Formula, Space group, System, Theory, r2SCAN superconducting transition temperature at a doping of 0.1 electrons per atom [K], r2SCAN-based critical temperature for superconductivity in anisotropic theory under n-type doping of 0.1 electrons per atom [K], "λ (r2SCAN, electron doping of 0.1 e/atom)", Logarithmic moment ω_log of the r2SCAN Eliashberg spectral function at a doping level of 0.1 e⁻/atom [meV]
cubic Zr2HfN4, Fd-3m, "carriers: electrons, per-atom: 0.1", r²SCAN, 11.4, 20.6, 0.66, 35.8
alpha-quartz GeO2, P3221, "carriers: electrons, per-atom: 0.1", r²SCAN, 13.2, 13.6, 1.13, 13.9
orthorhombic mercury(II) oxide, -, "carriers: electrons, per-atom: 0.1", r²SCAN, 0.2, 0.2, 0.32, 22.7
hexagonal Ge7Si, P63mc, "carriers: electrons, per-atom: 0.1", r²SCAN, 1.1, 1.1, 0.48, 12.3
BeTe, F-43m, "carriers: electrons, per-atom: 0.1", r²SCAN, 0.6, 0.7, 0.39, 23.0
orthorhombic GeS, Pnma, "carriers: electrons, per-atom: 0.1", r²SCAN, 15.7, 16.0, 1.47, 10.8